Simulation summary

Y5SnS4 (I4/m, #87), (100) surface, slab thickness = 13.3 Å
functional: HSE12s
remark: doubtful: it includes the strain energy of another functional's geometry
E_surf: 0.81 J/m2

Ni2AgAl3 (P3m1), (11-20) surface, 4.2 Å film
functional: PET-OMat-S (machine-learned potential)
E_surf: 1.31 J/m2

MgScAu2 (Fm-3m, #225), (110) surface, slab thickness = 9.3 Å
functional: r2SCAN
E_surf: 1.14 J/m2

Mg3RhAl3Si2 (P-62m, #189), (10-10) surface, slab thickness = 17.4 Å
functional: PBEsol
E_surf: 1.07 J/m2

TiCo (Pnma, #62), (100) surface, slab thickness = 13.0 Å
functional: PBEsol
E_surf: 2.53 J/m2

RaN2 (C2/c, #15), (010) surface, slab thickness = 4.5 Å
functional: HSE06
remark: doubtful: it includes the strain energy of another functional's geometry
E_surf: 0.60 J/m2

Ta2Ru (I4/mmm, #139), (001) surface, slab thickness = 19.3 Å
functional: PBEsol
E_surf: 3.79 J/m2

ScCoH3 (Cmcm, #63), (100) surface, slab thickness = 6.9 Å
functional: HSE06
remark: doubtful: it includes the strain energy of another functional's geometry
E_surf: 1.71 J/m2

CsFeGaF6 (P312, #149), (11-20) surface, slab thickness = 10.8 Å
functional: r2SCAN+rVV10
remark: doubtful: it includes the strain energy of another functional's geometry
E_surf: 0.45 J/m2

Ca2MgNi2 (Immm, #71), (100) surface, slab thickness = 6.2 Å
functional: r2SCAN
E_surf: 1.01 J/m2

Ti3MoIr2 (Cmmm, #65), (100) surface, slab thickness = 4.4 Å
functional: SG4
remark: doubtful: it includes the strain energy of another functional's geometry
E_surf: 2.62 J/m2

Al2PAs (R-3m, #166), (11-20) surface, slab thickness = 7.2 Å
functional: r2SCAN+D4
E_surf: 0.84 J/m2

HfVO4 (Pmmm, #47), (001) surface, slab thickness = 10.0 Å
functional: r2SCAN
E_surf: 0.79 J/m2

Zr2N2Se (P6_3/mmc, #194), (10-11) surface, slab thickness = 6.1 Å
functional: HISS
remark: doubtful: it includes the strain energy of another functional's geometry
E_surf: 1.63 J/m2

Ta4AuC2As (P-6m2, #187), (11-20) surface, slab thickness = 8.1 Å
functional: r2SCAN
E_surf: 2.49 J/m2

ZrAuGa (Pnma), (110) surface, 3.4 Å film
functional: HSE06
remark: doubtful: it includes the strain energy of another functional's geometry
E_surf: 1.64 J/m2